* LaTi3PbBi3 [Fmmm]: r2SCAN meta-GGA net magnetic moment 0.00 μB per atom
* tetragonal CdCu2I4 [I-42m, tetragonal]: DD-r²SCANH with spin-orbit coupling theoretical band gap 2.88 eV
* PrPtP [P63/mmc], (0001) surface: learned potential, on a structure that it relaxed and DFT didn't adsorption energy of H by a learned potential, which relaxed the structure -0.88 eV, adsorption energy of CH3 by a learned potential, which relaxed the structure -0.30 eV, adsorption energy of H less that of CH3 by a learned potential, which relaxed the structure -0.58 eV
* monoclinic NbSe3 [P2_1/m, monoclinic]: vdW-DF-cx barrier to sliding 1.78 meV/Å², barrier to sliding, at the harder gap if there are two 1.78 meV/Å²
* orthorhombic NaSi2N3 [Cmc2_1, orthorhombic]: r2SCAN meta-GGA binding energy of a hydrogen-like donor 101.68 meV, orbital radius of a hydrogen-like donor 8.8 Å, static permittivity that screens a point charge 8.0
* PtGaSi [R-3m]: r2SCAN meta-GGA volume 16.6 Å³ per atom
* cubic CuNiCa2 [Fm-3m, cubic], (210) surface plane, non-spin-polarized: r2SCAN meta-GGA work function 2.59 eV
* orthorhombic CrVB4 [Immm, orthorhombic]: r2SCAN meta-GGA (remark: the magnetic order is undecided) net magnetic moment 0.00 μB per atom
* NiPt2B2 [R-3m], (10-17) surface, no spin: DFT (PBE) surface energy 1.22 J/m²
* MoC–HfO2–SiO2 heterostructure with 2.8 nm of HfO2, 0.4 nm of SiO2, an oxygen plane hosting 1 N and a contact plane hosting 2 Pt: our DFT code (LDA) threshold voltage 0.404 V, log10 of the gate leakage -7.30 A/cm², channel charge 4.70 10¹²/cm², effective work function 4.61 eV, work of separation 3.76 J/m²
* hexagonal Pt6Li3Cs [P6/m, hexagonal]: r2SCAN meta-GGA net magnetic moment 0.00 μB per atom
* strained GaSb with ε = +0.6%: VASP (mBJ) radiative coefficient B 0.923 10⁻¹⁰ cm³/s, log10 of the direct hole Auger coefficient Cp -29.00 cm⁶/s, height of the lowest X or L valley 0.189 eV